Computed values

r2SCAN run on CaPd3Si2 (No. 191) finished: volume per atom = 17.0 A^3/atom